DFT results

- Al3PN2 (Cmc21), (110) surface, 5.0 Å film: DFT-PBE surface formation energy 1.16 J m-2
- fcc Rh, (110) slab, t_film = 6.7 Å: SevenNet-0 (machine-learned potential) surface formation energy 1.97 J m-2
- monoclinic ordered Ge0.5Si0.5O2 (P21/c, monoclinic), (010) slab, t_film = 4.4 Å: r2SCAN+D3(BJ)-ATM surface formation energy 1.35 J m-2
- In3Sr (P63/mmc), (0001) surface, 5.0 Å film: DFT-PBEsol surface formation energy 0.60 J m-2
- zincblende GaP (F-43m, cubic), (110) slab, t_film = 3.9 Å: DFT-PBEsol (remark: doubtful: it includes the strain energy of another functional's geometry) surface formation energy 0.73 J m-2 [experimental value: surface energy = 1.5 J/m² (single crystal, (110) face, indentation bend fracture)]
- Zr2NbCN2 (Imm2), (010) surface, 4.5 Å film: SevenNet-l3i5 (machine-learned potential) surface formation energy 1.40 J m-2
- B2 YIr (Pm-3m, cubic), (110) slab, t_film = 4.8 Å: SevenNet-0 (machine-learned potential) surface formation energy 1.08 J m-2
- trigonal YSc2N3 (P-3m1, trigonal), (10-10) slab, t_film = 8.4 Å: AM05 (remark: doubtful: it includes the strain energy of another functional's geometry) surface formation energy 3.25 J m-2
- tetragonal Zn3Ge (I4/mmm, tetragonal), (100) slab, t_film = 8.1 Å: DFT-PBEsol (remark: doubtful: it includes the strain energy of another functional's geometry) surface formation energy 0.77 J m-2
- cubic TiS2 (Fd-3m), (001) surface, 9.6 Å film: DFT-PBE surface formation energy 0.35 J m-2
- rhombohedral ordered Mg0.4Zn0.6S (R3m, rhombohedral), (11-20) slab, t_film = 7.7 Å: PET-OMAD-S (machine-learned potential) surface formation energy 0.50 J m-2
- khatyrkite (Al2Cu), (101) slab, t_film = 5.7 Å: PBE+D4 (remark: doubtful: it includes the strain energy of another functional's geometry) surface formation energy 1.54 J m-2
- TaMoCN (P3m1), (11-20) surface, 7.3 Å film: DFT-PBE surface formation energy 2.61 J m-2
- TiCrC2 (R-3m), (11-20) surface, 5.9 Å film: DFT-r2SCAN (remark: doubtful: it includes the strain energy of another functional's geometry) surface formation energy 2.94 J m-2
- trigonal CoSi2 (P-3m1, trigonal), (11-20) slab, t_film = 5.6 Å: PET-MAD-S 1.6 (machine-learned potential) surface formation energy 1.43 J m-2
- BaRu2P2 (I4/mmm), (101) surface, 11.4 Å film: DFT-r2SCAN (remark: doubtful: it includes the strain energy of another functional's geometry) surface formation energy 1.50 J m-2
- tetragonal HfTiRuCu (P4mm, tetragonal), (110) slab, t_film = 8.8 Å: DFT-PBEsol surface formation energy 2.04 J m-2
- rutile VO2 (P42/mnm, tetragonal), (100) slab, t_film = 6.8 Å: PW91 (remark: doubtful: it includes the strain energy of another functional's geometry) surface formation energy 0.67 J m-2
- tetragonal SrTiO3 (I4/mcm, tetragonal), (100) slab, t_film = 5.5 Å: rev-vdW-DF2 (remark: doubtful: it includes the strain energy of another functional's geometry) surface formation energy 1.19 J m-2
- Si3CGe2 (P3m1), (11-20) surface, 5.4 Å film: DFT-PBEsol surface formation energy 0.80 J m-2
- orthorhombic PtNiGeSi (Pmn21, orthorhombic), (100) slab, t_film = 3.5 Å: SevenNet-l3i5 (machine-learned potential) surface formation energy 0.93 J m-2
- beta-Ga2O3 (C2/m), (100) surface, 11.9 Å film: revPBE (remark: doubtful: it includes the strain energy of another functional's geometry) surface formation energy 0.37 J m-2
- SrCu2Sb2 (P4/nmm), (100) surface, 6.8 Å film: DFT-PBE (remark: doubtful: it includes the strain energy of another functional's geometry) surface formation energy 0.64 J m-2
- trigonal CaCd2As2 (P-3m1, trigonal), (11-20) slab, t_film = 6.7 Å: PBE+D3 (remark: doubtful: it includes the strain energy of another functional's geometry) surface formation energy 0.88 J m-2
- orthorhombic ordered Mg0.25Cd0.25Zn0.5O (Amm2, orthorhombic), (010) slab, t_film = 7.9 Å: r2SCAN+rVV10 (remark: doubtful: it includes the strain energy of another functional's geometry) surface formation energy 2.78 J m-2
- hexagonal MoIr (P-6m2, hexagonal), (11-20) slab, t_film = 5.5 Å: PET-OMAD-S (machine-learned potential) surface formation energy 3.13 J m-2
- rhombohedral Si2CGe (R3m, rhombohedral), (11-20) slab, t_film = 10.0 Å: PET-MAD-S 1.6 (machine-learned potential) surface formation energy 0.55 J m-2
- NiCuAl3 (P-3m1), (11-20) surface, 4.1 Å film: SevenNet-l3i5 (machine-learned potential) surface formation energy 1.34 J m-2
- orthorhombic TiGeSi (Fdd2, orthorhombic), (100) slab, t_film = 4.9 Å: DFT (LDA) (remark: doubtful: it includes the strain energy of another functional's geometry) surface formation energy 1.47 J m-2
- Li2TaNbO6 (R-3), (11-20) surface, 7.8 Å film: DFT-PBEsol (remark: doubtful: it includes the strain energy of another functional's geometry) surface formation energy 1.37 J m-2
- trigonal AuAg2 (P-3m1, trigonal), (0001) slab, t_film = 7.2 Å: DFT-PBEsol (remark: doubtful: it includes the strain energy of another functional's geometry) surface formation energy 1.14 J m-2
- monoclinic LiNiO2 (C2/m, monoclinic), (100) slab, t_film = 9.6 Å: DFT-PBE surface formation energy 1.02 J m-2